Calculations on a (110)-oriented MnAl surface (Pm-3m) (6.2 Å film) with r2SCAN+rVV10 yield an electron work function of 4.64 eV.
With PBEsol, we obtain for a (100)-oriented La₄Cu₂O surface (I4/mmm) (12.3 Å film) an electron work function of 2.54 eV.
With TASK, we obtain for a freestanding sheet of MgTe (R-3m) (3 layers) a VBM depth below vacuum of 6.01 eV.
Calculations on a freestanding sheet of CaMnCl₆ with r2SCAN yield an electron affinity χ of 6.25 eV.
With r2SCAN, we obtain for Al₄In₂N₅As (P1) a CBM effective mass of 0.21 mₑ.
With HSE06, we obtain for Zr substituting for Hf (next to 6 Au and 4 Rh) in Hf2RhAu3 (P4mm) (1 in 8) an average DOS within approximately ±0.4 eV of the Fermi level of 0.340 states/eV per atom.
Calculations on a (101)-oriented PdAuAl₄ surface (P4/mmm) (13.7 Å film) with HSE06 yield an average DOS within approximately ±0.2 eV of the Fermi level of 0.375 states/eV per atom.
With HSE06, we obtain for Fᵢ× in Mg₆CdZnO₈ (C2/m) (32-atom cell) a maximum host-atom displacement of 1.460 Å.